Simulation summary

Task: estimate the r2SCAN + transition-state theory with r2SCAN vibrations result for Mo vacancies on Si-terminated MoSi$_{2}$(101) (C11b) (non-reconstructed surface, lowest-γ termination) (remark: this method missed its lab check on pure metals' adatoms; its lowest form is Si vacancy plus Si on Mo's site; a lower path may exist; may depend on the cell's size; may not be converged with the cell's size; uses lower magnetic states in which it wasn't relaxed; this ideal face wouldn't be stable in equilibrium).
Answer: base-10 logarithm of the defect diffusion coefficient (cm²/s) parallel to [010] at 300 °C -24.3, log10 of the surface mass-transport diffusivity δD (cm³/s) at 100 °C along [010], stoichiometric crystal -51.6, log10 of the surface mass-transport diffusivity δD (cm³/s) at 300 °C along [010], stoichiometric crystal -36.5 and log10 of the surface mass-transport diffusivity δD (cm³/s) at 400 °C along [010], stoichiometric crystal -32.3